* the gas-phase reaction GaMe2Br → GaMe2 + Br: PBE0-D3(BJ) initial-state Ga-Br bond length for the ligand that is lost 2.314 Å, total WMBO to the leaving ligand 1.00, reciprocal of the compliance constant of the bond that breaks 174 N/m, Q_Bader(L), L = leaving ligand, reactant geometry -0.59 e, electronic bond dissociation energy without fragment relaxation 423 kJ mol⁻¹